First-principles data

According to ωB97X-D3(BJ), an intermediate of the gas-phase ligand exchange NiCl2 + AlH(CH3)2 → NiHCl + Al(CH3)2Cl (triplet, with both the old and the new bonds) has a nickel–chlorine distance for the bond that the reaction cleaves of 2.25 Å, a Mayer bond order of the Ni–Cl bond broken in the reaction of 0.64, an aluminum–hydrogen distance for the bond that the reaction cleaves of 1.76 Å, a Mayer bond order of the Al–H bond broken in the reaction of 0.42, a nickel–hydrogen distance for the bond that the reaction forms of 1.62 Å and a bond order (Mayer) of the Ni–H bond formed on going from reactants to products of 0.55.
At the ωB97X-D3(BJ) level, the gas-phase ligand-exchange TS for NiHCl + SiH4 → NiH2 + SiH3Cl (triplet path) shows a r(Ni–Cl) for the bond being broken of 2.27 Å, a MBO of the breaking Ni–Cl bond of 0.53, a r(Si–H) for the bond being broken of 1.72 Å, a MBO of the breaking Si–H bond of 0.47, a forming Ni–H bond length of 1.62 Å and a MBO(Ni···H) for the bond being formed of 0.48.